Calculations on H_i in a-Ga-Zn-O (Ga:Zn = 1:5) (mean over samples) with DD-PBE0 (remark: a learned potential made the glass; not checked against measurements) yield a conduction band minimum minus the (+1/-1) transition level from the lowest formation energy over sites in each charge state (only the hydride included for -1) of -0.11 eV.